* V3Mo3Ge2Si in P-62m: r2SCAN resistivity from phonons at 300 K (in the basal plane) 167.4 μΩ cm, resistivity from phonons at 300 K (along c) 77.50 μΩ cm, electron-phonon coupling constant λ 0.540, electrons' mean free path at 300 K 2.329 nm
* AgHfZn4 in P6/mmm, fixed MgHfZn4 cell: PBEsol resistivity from phonons at 300 K (in the basal plane) 27.20 μΩ cm, resistivity from phonons at 300 K (along c) 15.08 μΩ cm, electron-phonon coupling constant λ 0.522, electrons' mean free path at 300 K 6.011 nm
* AuCu6Ge in P-6m2: r2SCAN resistivity from phonons at 300 K (in the basal plane) 11.54 μΩ cm, resistivity from phonons at 300 K (along c) 7.140 μΩ cm, electron-phonon coupling constant λ 0.294, electrons' mean free path at 300 K 13.16 nm
* BaMg2Zn in R3m: r2SCAN resistivity from phonons at 300 K (in the basal plane) 39.33 μΩ cm, resistivity from phonons at 300 K (along c) 122.2 μΩ cm, electron-phonon coupling constant λ 0.647, electrons' mean free path at 300 K 4.205 nm
* Zr3O in P6322: PBEsol resistivity from phonons at 300 K (in the basal plane) 153.4 μΩ cm, resistivity from phonons at 300 K (along c) 68.10 μΩ cm, electron-phonon coupling constant λ 0.748, electrons' mean free path at 300 K 2.300 nm
* YPt6B2 in P6/mmm, fixed CaPt6B2 cell: r2SCAN resistivity from phonons at 300 K (in the basal plane) 9.204 μΩ cm, resistivity from phonons at 300 K (along c) 6.926 μΩ cm, electron-phonon coupling constant λ 0.231, electrons' mean free path at 300 K 17.28 nm
* AlZr4InC2 in P-6m2, fixed MgZr4InC2 cell: r2SCAN resistivity from phonons at 300 K (in the basal plane) 15.19 μΩ cm, resistivity from phonons at 300 K (along c) 96.11 μΩ cm, electron-phonon coupling constant λ 0.241, electrons' mean free path at 300 K 11.13 nm
* Hf2CoPdGe2 in P3m1: r2SCAN resistivity from phonons at 300 K (in the basal plane) 54.42 μΩ cm, resistivity from phonons at 300 K (along c) 252.6 μΩ cm, electron-phonon coupling constant λ 0.408, electrons' mean free path at 300 K 3.866 nm